Simulation summary

We ran PET-OMat-S (machine-learned potential) on Cs2MoF5 (P4/mmm) (remark: not the ground state; without LO-TO splitting) and found that its highest optical phonon frequency at Γ is 499 cm⁻¹. When Ag4Au2In (Cm) is calculated with optB86b-vdW, the calculated electronic band gap is 0.00 eV. We ran HSE06+D3(BJ) on HfTi2SSe5 (P3m1) (on the lattice of HfSn2SSe5) and found that its calculated electronic band gap is 0.83 eV. When VIr (Pmma) (on the lattice of CrIr) is calculated with PET-OMAD-S (machine-learned potential) (remark: without LO-TO splitting), the highest optical phonon frequency at Γ is 300 cm⁻¹. We ran AM05 on HfAl2Mn3 (P4/mmm) (+1.8% shear strain between [100] and [001]) and found that its net magnetic moment μ is 1.23 μB per atom. We ran r2SCAN on ScInAlN3 (P3m1) (-1.5% uniaxial strain along [1-100]) and found that its E_strained − E_unstrained is 2.806 meV/atom and its uniaxial stress (+ tensile, − compressive) is -5.396 GPa. When NbRuSi (P-6m2) (+3% biaxial strain in the (10-10) plane) is calculated with rev-vdW-DF2, the average volume per atom is 15.5 Å3/atom. When Zn4CdS2Te3 (Cm) is calculated with Stillinger-Weber (force field), the average volume per atom is 25.8 Å3/atom. When SrCaAu2Zn (Imm2) (+2% uniaxial strain along [001]) is calculated with LDA, the electronic density of states near the Fermi level (within about 0.2 eV) is 0.454 states/eV per atom. We ran r2SCAN on Mg2Cd3S4Se (Imm2) (-0.75% biaxial strain in the (001) plane) and found that its calculated electronic band gap is 2.13 eV. When ordered Ge0.125Si0.875 (P-43m) (+1.2% uniaxial strain along [111]) is calculated with GFN1-xTB (tight binding), the E_strained − E_unstrained is 1.336 meV/atom and the uniaxial stress (+ tensile, − compressive) is 1.597 GPa. When CaMgSn2O6 (Imm2) is calculated with HSE06, the calculated electronic band gap is 3.55 eV. We ran PBEsol on Cd2HgSSe2 (Cmc21) and found that its average volume per atom is 27.2 Å3/atom. We ran r2SCAN on CaYSeS (R3m) (+2.4% shear strain between [0001] and [1-100]) and found that its calculated electronic band gap is 0.00 eV. When Mg2Cd3S5 (Imm2) (-1% biaxial strain in the (100) plane) is calculated with r2SCAN, the lowest optical phonon frequency at Γ (imaginary shown as negative) is 42.62 cm⁻¹, the one-third of the trace of the high-frequency dielectric tensor is 4.700 and the direction-averaged n(0) is 2.168. When YAlF6 (Fm-3m) is calculated with PET-MAD-S 1.6 (machine-learned potential), the lowest optical phonon frequency at Γ (imaginary shown as negative) is 11.82 cm⁻¹. We ran r2SCAN on Mg2SiGeP4 (I-4) and found that its lowest optical phonon frequency at Γ (imaginary shown as negative) is 124.0 cm⁻¹. When RbN3 (P4/mmm) (on the lattice of KN3) is calculated with HSE06, the calculated electronic band gap is 5.12 eV. When CdBe3STe3 (R3m) is calculated with r2SCAN+rVV10, the average volume per atom is 23.0 Å3/atom. When MoPtTe4 (P-3m1) is calculated with rVV10 (remark: without LO-TO splitting), the highest optical phonon frequency at Γ is 201 cm⁻¹. We ran PBEsol on Sc2GaAlN4 (I-4) and found that its effective mass of electrons is 1.65 m0. When V3Mn2Fe (P4/mmm) is calculated with r2SCAN (remark: doubtful), the single-crystal elastic constant C13 is 43.32 GPa, the single-crystal elastic constant C33 is 228.5 GPa, the single-crystal elastic constant C44 is 93.30 GPa, the maximum spin magnetic moment on a single atom is 2.857 μ_B, the ν_H is 0.162 and the polycrystalline longitudinal sound velocity is 5.752 km/s. We ran r2SCAN on Al3Ga2PAs4 (Imm2) and found that its directionally averaged hole effective mass (harmonic mean) is 0.235 m0. We ran LDA+SOC on TiPtSi (F-43m) (at 3 GPa) and found that its calculated lowest direct band-gap energy E_dir is 1.387 eV.